DFT results

Formula  System  Method  Remark  Result
polar orthorhombic ZrO₂ (space group 29) with cation-site Ga at 6.25% and compensating O vacancies on 1.56% of the O sublattice  (001) film, in-plane biaxial strain -1%, a single quasi-random Zr₃₀Ga₂O₆₃ configuration, best (lowest) unconstrained path found for reversing P in 32 f.u.  HSE06 on r2SCAN+rVV10 geometries  not checked against measurements  polarisation switching barrier 23.1 meV per formula unit
wurtzite AlN doped with Y (25% of all cation sites), with the dopants restricted to alternating c-planes  mechanically free, Al₃₆Y₁₂N₄₈ cell, homogeneous polarity inversion along the layered hexagonal pathway  DFT-LDA  not checked against measurements  polarisation switching barrier 164.5 meV per formula unit; total energy change on polarization reversal with the dopant configuration frozen -0.1 meV per formula unit
wurtzite AlN with 8.33% of the anions replaced by P  mechanically free, Al₄₈P₄N₄₄ cell, homogeneous polarity inversion along the layered hexagonal pathway  DFT-LDA  not checked against measurements  polarisation switching barrier 320.7 meV per formula unit; total energy change on polarization reversal with the dopant configuration frozen 0.0 meV per formula unit; spontaneous polarization Ps (half the switched charge along c) 128.2 μC/cm²
wurtzite-type AlN with yttrium substituted on 33.3% of the cation sites  (0001) film with εxx = εyy = +2% in the film plane, one Al₃₂Y₁₆N₄₈ SQS supercell, all dipoles reversed together via the layered hexagonal structure  DFT-LDA  not checked against measurements  polarisation switching barrier 201.6 meV per formula unit; total energy change on polarization reversal with the dopant configuration frozen 0.8 meV per formula unit
polar orthorhombic (Pca21) HfO2 with Sc on 3.12% of the cation sites and H on 1.56% of the anion sites  stress-free, one quasi-random Hf31ScO63H cell, uniform polarization reversal with oxygen crossing the cation planes, through Pbcm  r²SCAN  not checked against measurements  polarisation switching barrier 176.0 meV per formula unit; total energy change on polarization reversal with the dopant configuration frozen 0.0 meV per formula unit; spontaneous polarization Ps (half the switched charge along c) 68.6 μC/cm²
wurtzite-type ZnO with calcium substituted on 8.33% of the cation sites  (0001) film, in-plane biaxial strain +3%, a single quasi-random Zn₄₄Ca₄O₄₈ configuration, best (lowest) unconstrained path found for reversing P in 48 f.u.  r²SCAN  not checked against measurements  polarisation switching barrier 38.6 meV per formula unit
polar orthorhombic HfO₂ (space group 29) with cation-site Er at 6.25% and compensating O vacancies on 1.56% of the O sublattice  (111) layer under equibiaxial strain of +2%, one Hf₃₀Er₂O₆₃ special quasi-random cell, domain-wall-free switching through Pbcm with oxygen displaced across the cation layers  HSE06 on r2SCAN+rVV10 geometries  not checked against measurements  polarisation switching barrier 202.8 meV per formula unit
Sr/Ta co-substituted Pca2₁ Hf₀.₅Zr₀.₅O₂ (Sr on 6.25% of cation sites, Ta on 12.5% of cation sites)  unstressed, one Hf₁₃Zr₁₃Ta₄Sr₂O₆₄ SQS, +P to −P along the lowest unconstrained path located, 32 f.u. switched  HSE06 on r2SCAN+rVV10 geometries  not checked against measurements  polarisation switching barrier 21.7 meV per formula unit